KNaMg<sub>2</sub>Bi<sub>2</sub> (P4mm)
functional: PBEsol
remark: doubtful: the gap is so narrow that the bands may be inverted
electron effective mass: 0.03 electron masses

Li<sub>2</sub>Ta<sub>2</sub>SeS<sub>3</sub> (P3m1), -1.5% [1-100] uniaxial strain
functional: HSE06
computed smallest direct gap: 1.837 eV

MgPt<sub>2</sub>Cd (I4/mmm)
functional: PBEsol
formation energy: -0.59 eV per atom

IrN<sub>2</sub> (P2<sub>1</sub>/c)
functional: SCAN+rVV10
computed band gap: 0.52 eV